Calculations on the reaction Al(N(CH3)2)3Cl* → Al(N(CH3)2)3* + Cl* on Al/Ni-terminated NiAl(110) with RPBE//rev-vdW-DF2 (remark: this method puts whole depositions too far uphill) yield a reaction energy at infinite separation of the adsorbed species of -0.32 eV.

Calculations on diethyl sulfide adsorbed on pristine Ru(0001) (simulation cell cross-section 1.01 nm²) with optB88-vdW//r2SCAN+rVV10 (remark: not checked against measurements) yield a molecular E_ads, negative for exothermic adsorption of -2.05 eV.

With r2SCAN, we obtain for an O atom (bonded to 3 In and 1 Zn; 2.89 Å from the defect) at an O vacancy holding one H (charge +1; as H on metal; the missing O was bonded to 2 In and 2 Zn; nearest metals In at 1.9 Å, In at 2.4 Å, Zn at 2.8 Å, Zn at 2.8 Å and Zn at 3.0 Å) in amorphous InGaZnO4 (cooled at 270 K/ps) (remark: not checked against measurements; a learned potential made the glass; without the cell's charged background, about 0.2 eV higher per unit of positive charge; with the core hole its sign may differ) an initial-state O 1s core-level binding energy shift relative to the O average in the defect-free film of 0.06 eV and an initial-state ΔBE(O 1s) vs. the same atom without the defect of 0.11 eV.

Calculations on an ordered monolayer of the sulfonic acid C18H38O3S (R-SO3H → RSO3* + ½ H2, R = octadecyl) on clean molybdenum (110) surface (Γ = 3.58 molecules nm⁻², 1/cell) with rev-vdW-DF2 yield a no. of gauche bonds in tails of 0 per cell, an average number of bonds between adsorbate and surface, N_b of 3 per molecule and an average O–Mo bond length (molecule–surface) of 2.26 Å.

With transition-state theory on r2SCAN+rVV10, we obtain for (dimethylamino)trimethylsilane adsorbed on pristine W(110) (1.13 nm² supercell, gas pressure 10 Pa) a base-10 logarithm of the equilibrium fractional coverage of the intact adsorbate at 250 °C, without reactions of -1.9.

With HSE06, we obtain for P42/nmc HfO2 containing 12.5 cation% Mo and compensating cation vacancies on 6.25% of the cation sites (zero external stress, random alloy modelled by one Hf26Mo4O64 SQS) (remark: the same calculation in r2SCAN+rVV10 missed its lab check; the tetragonal cell is distorted, and is tetragonal only on average) an ε_r^S (static, mean) of 28.9, a lowest principal clamped static permittivity ε^S of 18.4, an intermediate principal clamped static permittivity ε^S of 29.6 and a largest eigenvalue of the static dielectric tensor at fixed strain of 38.7.

Calculations on TiCl4 adsorbed on fluorinated bixbyite Y2O3(111), with 9.3 F per nm² (coverage 0.52 per nm², intact) with r2SCAN+rVV10 (remark: one of several forms of this termination) yield a total Bader charge summed over the adsorbate atoms, net of nuclear charge of -0.39 e and an adsorption-induced vacuum level shift of 0.79 eV.

Calculations on a freestanding 1.02 nm (100) film of cubic ScAl3 [Pm-3m] (5-atomic-layer slab, Al termination on both surfaces, ordered H overlayer adsorbed on the upper one at a coverage of 6 atoms/nm², 300 K, current ∥ [011]) with r2SCAN (remark: not checked against measurements) yield a width-normalised ballistic conductance for a chemical potential shift of -0.2 eV of 6.15 G₀/nm, a width-normalised ballistic conductance for a chemical potential shift of -0.1 eV of 7.08 G₀/nm, a width-normalised ballistic conductance for a chemical potential shift of +0.1 eV of 7.82 G₀/nm and a width-normalised ballistic conductance for a chemical potential shift of +0.2 eV of 7.85 G₀/nm.

With LAK on r2SCAN geometries, we obtain for an O atom (bonded to 4 Ga; 2.20 Å from the defect) at an O vacancy holding one H (charge -1; as H on metal; the missing O was bonded to 3 Ga; nearest metals Ga at 1.8 Å, Ga at 1.9 Å, Ga at 2.4 Å, Ga at 3.3 Å and Ga at 3.6 Å) in amorphous Ga2O3 (remark: such values missed their lab check; a learned potential made the glass; metals trap two of the electrons, and in HSE06 such forms are almost never as stable as charge +1) a ¹⁷O C_Q of 2.76 MHz.

With PBEsol on r2SCAN+rVV10 geometries, we obtain for a w-Al0.67Sc0.33N(0001) capacitor (Pt(111) electrodes, shorted, V = 0) (8 cation planes thick, ordered alloy with zigzag chains of the rarer cation, fcc Pt strained to fit the film, abrupt single-domain model, with Mg in place of all the outermost cations at its top interface, polarized away from the top interface) (remark: not checked against measurements) an electric field across the film thickness (negative when opposing the polarisation) of 0.0 MV/cm.

With RPBE, we obtain for Nb grown pseudomorphically on W(110) (remark: the same calculation in r2SCAN+rVV10 missed its lab check on wetting) a wetting energy per atom for monolayer 1 (relative to unstrained bulk metal, negative if wetting is favorable) of -0.54 eV, an energy change per atom on transferring metal from its unstrained bulk to monolayer 2 of -0.07 eV, an energy change per atom on transferring metal from its unstrained bulk to monolayer 3 of 0.04 eV, a formation energy of the first monolayer per unit area, from the bulk metal and the bare substrate of -1.20 J/m^2, a binding energy per atom of the first monolayer relative to free atoms (positive = bound) of 6.93 eV and an energy per atom to bury the first monolayer beneath the top substrate layer of 0.35 eV.

Calculations on the aqueous conversion of [Co(C6H4O2)(H2O)4] (octahedral, quartet, ligand bound by 2 phenolic O) to [Co(C6H4O2)(H2O)3] (trigonal bipyramidal, quartet, ligand bound by 2 phenolic O) (balanced by liquid water; ligand, in any protonation state: catecholate) with r2SCAN-D4/SMD//B3LYP-D4 with no outer waters (remark: not checked against measurements) yield a standard Gibbs energy change at 25 °C of 0.7 kJ/mol.

Calculations on the reaction of adsorbed Ta(CH3O)5 with adsorbed H to form adsorbed Ta(CH3O)4 and adsorbed CH3OH on the Si-terminated (10-12) facet of TaSi2 with optB88-vdW//rev-vdW-DF2 (remark: this method puts whole depositions too far uphill) yield a reaction energy at infinite separation of the adsorbed species of 0.35 eV.

With HSE06, we obtain for a Si vacancy near the interface of Si4O5N2 on Si(001) (1.8 Å into the Si from interface 2, at a site bonded to 4 Si, Fermi level at the VBM of Si, against Si) (remark: one site in one model; not checked against measurements) a formation energy, charge state +2 of 3.57 eV.

With rev-vdW-DF2, we obtain for an antiparallel bilayer of WSe2 midway between AbA BaB and AbA CbC stacking (registry given bottom first, anions in caps) (remark: not checked against measurements; sensitive to the choice of valence shells) an energy measured from that of the AbA BaB registry of 26.59 meV per unit cell and a van der Waals gap (distance between facing atomic planes) of 3.328 Å.

With HSE06-D3(BJ)//r2SCAN+rVV10, we obtain for bis(2,4-dimethylpentadienyl)ruthenium adsorbed on a full inhibitor layer of bis(dimethylamino)dimethylsilane (bound by SiMe2(NMe2)2 + H* → SiC4H12N* + C2H7N; 0.7 per nm²) on methylated a-SiO2 representing SiOCH, with surface densities of 2.8 nm⁻² for Si-CH3 and 1.4 nm⁻² for OH (simulation cell cross-section 1.45 nm²) (remark: not checked against measurements; one patch of a glass that a learned potential made; the slab may have a lower form) a molecular E_ads, negative for exothermic adsorption of -0.81 eV.